Computed values

layer of atomic N on stepped Mo(321), 10.8 N atoms/nm² by RPBE on rescaled rev-vdW-DF2 geometries (remark: the same calculation in rev-vdW-DF2 missed its lab check on pure metals) => mean adsorption energy per adsorbed N atom with respect to gaseous NH3 minus 3/2 H2, negative = exothermic -0.33 eV